Calculated properties

Q: What does r2SCAN+rVV10 give for Ag2 Co1 Sn4 (space group C2/m, No. 12)?
A: The density of states within about 0.2 eV of the Fermi level is 0.310 states/eV per atom.

Q: What does DFT-r2SCAN give for Au1 Cu1 Pt1 Sc1 (space group Pmmm, No. 47) (+2.25% biaxial strain in the (001) plane, other dimensions held)?
A: The density of states within about 0.2 eV of the Fermi level is 0.647 states/eV per atom, the mean Fermi velocity is 4.170 10⁵ m/s, the energy relative to the unstrained cell is 15.48 meV/atom and the mean in-plane stress, positive in tension is 6.834 GPa.

Task: estimate the r2SCAN+SOC result for C1 Ge1 Pb1 (space group I4<sub>1</sub>md, No. 109).
Answer: density of states within about 0.2 eV of the Fermi level 0.469 states/eV per atom

Q: What does PBEsol+SOC give for ordered Hf<sub>1.5</sub>Ti<sub>0.5</sub>Ru (space group Amm2, No. 38)?
A: The density of states within about 0.2 eV of the Fermi level is 0.978 states/eV per atom.

Task: estimate the vdW-DF-C09 result for Al4 As1 Bi1 N2 (space group P3m1, No. 156) (at 10 GPa).
Answer: density of states within about 0.2 eV of the Fermi level 0.218 states/eV per atom

Task: estimate the DFT-HSE06 result for HfTi5Sn2O (space group Cm) (on the lattice of Ti5CrSn2O).
Answer: density of states within about 0.2 eV of the Fermi level 0.532 states/eV per atom

Q: What does DFT (LDA) give for Ge2 Pt1 Ti6 (space group P-62m, No. 189)?
A: The density of states within about 0.2 eV of the Fermi level is 1.012 states/eV per atom.

Q: What does DFT-r2SCAN give for Mo3 Ta4 (space group C2/m, No. 12) (+1% biaxial strain in the (001) plane)?
A: The density of states within about 0.2 eV of the Fermi level is 0.689 states/eV per atom, the energy relative to the unstrained cell is 3.778 meV/atom and the mean in-plane stress, positive in tension is 3.660 GPa.